Simulation summary

| Compound | Symmetry | Theory | Remark | Mixing enthalpy with respect to I4mm HfZrNb2Sn2 and I4mm HfZrTa2Sn2 [meV atom⁻¹] |
|---|---|---|---|---|
| ordered Hf0.5Zr0.5Ta0.25Nb0.75Sn | C2, No. 5 | r2SCAN+D3(BJ)-ATM | doubtful: the cell and its end members may not have kept one structure | 0.268 |